First-principles data

## CdHgZnTe3 (space group Imm2)
PET-OMAD-S (machine-learned potential) results
shear modulus (Hill average): 15.56 GPa
Young's modulus (Hill average): 41.64 GPa